amorphous-phase LaAlO3, reaction La-O + H2 → La-H + H-O of one molecule with one La-O bond, at one 2.5 Å bond picked as typical, with the attacked La bonded to 8 O, and the leaving O to 1 Al and 3 La at angles of 92°, 98° and 104° to the bond, with the molecule beside it, before it reacts by r²SCAN+rVV10 (remark: a learned potential made the glass; other bonds change too) -> net charge on the attacked La by Bader partitioning 2.13 e, atoms-in-molecules (AIM) net charge of the leaving oxygen -1.52 e, partial charge (Bader) on the attacking H of the molecule -0.02 e, QTAIM charge of the transferred H atom -0.01 e